We ran r2SCAN with HSE06 band edges on Dy replacing Pt in monoclinic Mg₂Pt₃O₈ (C2/m) (4h position, fractional coordinates 0, 0.25, 0.5) (remark: further charges may be stable; 4f levels left out) and found that its acceptor level (1-/0) above E_v is 0.57 eV and its acceptor level (1-/0) below E_c is 2.47 eV.

We ran HSE06 on N vacancy in wurtzite-derived Mg2SbN3 (Cmc21) (site 8b at 0.16 0.17 0.39) (remark: further charges may be stable) and found that its donor level (0/1+) above E_v is 2.66 eV and its donor level (0/1+) below E_c is 0.04 eV.

We ran HSE06 on a vacancy on the O sublattice (VO) in Sn(SeO3)2 (tin(IV) selenite) (P2_1/c) (Wyck. 4e, frac. coords [0.28, 0.16, 0.2]) and found that its double donor level (1+/2+) above E_v is 1.82 eV, its double donor level (1+/2+) below E_c is 3.13 eV, its donor level (0/1+) above E_v is 2.24 eV, its donor level (0/1+) below E_c is 2.72 eV, its acceptor level (1-/0) above E_v is 3.91 eV and its acceptor level (1-/0) below E_c is 1.05 eV.

We ran DD-RSH-CAM on a F substitutional on Te (FTe) in S2TeZn3 (Cc) and found that its transition level (1-/1+) above E_v is 2.22 eV and its transition level (1-/1+) below E_c is 0.86 eV.